When a Pd3Al electrode on a-ZrO2 is calculated with DFT (r2SCAN) (remark: a learned potential made the glass; this method failed a lab check: effective work function on HfO₂), the metal gate effective work function is 4.41 eV. When SnZn on amorphous ZrO2 is calculated with DFT (r2SCAN) (remark: a learned potential made the glass; this method failed a lab check: effective work function on HfO₂), the metal gate effective work function is 4.04 eV. We ran DFT (r2SCAN) on AlW on amorphous HfO2 (remark: a learned potential made the glass; this method failed a lab check: effective work function on HfO₂) and found that its metal gate effective work function is 3.66 eV. We ran DFT (r2SCAN) on a Pt3Pd electrode on a-HfO2 (remark: a learned potential made the glass; this method failed a lab check: effective work function on HfO₂) and found that its metal gate effective work function is 5.10 eV.